compound	symmetry	system	functional	remark	result
ordered Sn0.25Si0.75O2	P2, no. 3	-	SevenNet-l3i5 (machine-learned potential)	-	Θ_D (elastic) 820.7 K
Cu3Ga	P63/mmc	-	PBE	-	D(E) averaged from about 0.2 eV below to about 0.2 eV above E_F 0.300 states/eV per atom
intermetallic LiSc3	Immm, no. 71	-	PBEsol	-	volume 22 Å^3/atom
TiCrI6 (titanium chromium iodide)	R3, no. 146	freestanding sheet, 1 layer thick	PBE+D3(BJ)	-	average nearest-neighbor distance 2.744 Å; separation of the outermost nuclei along the surface normal 3.179 Å; cell length a 6.905 Å
intermetallic Li4Au2GaPb	R3m, no. 160	indium-for-lead substitution (InPb), 1 out of 4	PBE	-	D(E) averaged from about 0.4 eV below to about 0.4 eV above E_F 0.291 states/eV per atom
In3SbS4	I-43m, no. 217	-	PBE	-	crystallographic density D_x 4.213 g/cc; average nearest-neighbor distance 2.676 Å; cell length a 7.767 Å; mean In–neighbor distance (4 nearest neighbors) 3.174 Å
Ba2YCu3O8 (barium yttrium copper oxide)	P4/mmm, no. 123	-	rev-vdW-DF2	-	D(E) averaged from about 0.4 eV below to about 0.4 eV above E_F 0.478 states/eV per atom
InSb	-	(100) film, about 14 Å thick, with As for the outermost Sb	PBE+D3(BJ)	-	work function 4.2 eV
GeSiCSn	P3m1, no. 156	neutral germanium-on-tin antisite defect (GeSn), cell size N_atoms = 36	r2SCAN+rVV10	-	D(E) averaged from about 0.4 eV below to about 0.4 eV above E_F 0.071 states/eV per atom
β-K2CO3	-	neutral carbon vacancy (VC), supercell size: 36 atoms, reference: pure elements	r2SCAN+D4	doubtful: it includes the strain energy of another functional's geometry	formation energy E_f 7.1 eV
Pb3SSeTe	P3m1	(11-20) surface, 6.6 Å film	PBE	-	electron affinity χ 3.9 eV
ordered InP0.5Sb0.5(11-20) surface	R3m, no. 160	8.9 Å thick layer	RPBE	doubtful: it includes the strain energy of another functional's geometry	surface energy σ 0.3 J m-2